{"formula": "MoTiSe₂Te₂", "sg": "P3m1, #156", "case": "on the lattice of WMoSe2Te2", "xc": "DFT (LDA)", "density of states within about 0.2 eV of the Fermi level [states/eV per atom]": 0.433}